crystal  space group  theory  result  experimental value
Li16Cu5Al11  I-43m  r²SCAN  chroma C* 52; redness a* 51; yellowness b* -12; least plasma energy over polarisations 5.29 eV; share of sunlight that a flat surface absorbs 28 %; transmittance of daylight through a film 10 nm thick 72 %  -
monoclinic Al<sub>2</sub>Ti<sub>2</sub>GeO<sub>9</sub>  C2/c, no. 15  DD-RSH-CAM with spin-orbit coupling  calculated band gap 5.26 eV  -
defect chalcopyrite CdGa<sub>2</sub>Te<sub>4</sub>  -  r2SCAN+rVV10  lattice thermal conductivity along a at 300 K by the Boltzmann equation in r2SCAN 3.32 W/(m K); lattice thermal conductivity along b at 300 K by the Boltzmann equation in r2SCAN 3.32 W/(m K); lattice thermal conductivity along c at 300 K by the Boltzmann equation in r2SCAN 3.84 W/(m K); free path beyond which half of the heat is carried at 300 K by the Boltzmann equation in r2SCAN 76.8 nm; mean lattice thermal conductivity with one isotope of each element at 300 K by the Boltzmann equation in r2SCAN 3.55 W/(m K); share of the heat-carrying phonons' scattering that is by four-phonon collisions at 300 K by the Boltzmann equation in r2SCAN 10.0 %  -
HF  Cmc21  r2SCAN+rVV10  density 2.03 g/cm³; energy above competing phases -1636 meV/atom; cohesive energy 3.27 eV/atom  density 1.653 g/cm³ (solid, 179.4 K)
tetragonal LuHfAu<sub>4</sub>(112) surface  P4/mmm, no. 123  r²SCAN  work function 3.66 eV  -
monoclinic Cu<sub>2</sub>HgGeTeS<sub>3</sub>  Cm, no. 8  r²SCAN  volume 21.9 Å³ per atom  -
SrCuTeF  P4/nmm  r2SCAN+rVV10  volume 20.3 Å³ per atom  -
monoclinic V<sub>3</sub>P<sub>5</sub>  Cm, no. 8  r²SCAN  energy of formation -0.70 eV per atom  -
monoclinic K<sub>2</sub>NaSbSeS<sub>3</sub>  Cm, no. 8  r2SCAN+rVV10  volume 26.9 Å³ per atom  -
ε-GaSe  -  vdW-DF-cx  net moment 0.00 μB per atom  -
Ag2CdTiTe4  I-42m  r²SCAN  density 5.67 g/cm³; energy above competing phases 83 meV/atom; cohesive energy 2.98 eV/atom  -
MgBeSiC2  P3m1  r²SCAN  net moment 0.00 μB per atom  -